Within r2SCAN+rVV10, trigonal SnMo2Se4Te2 in P3m1, trigonal is found to have a formation energy from the elements of -0.32 eV atom⁻¹.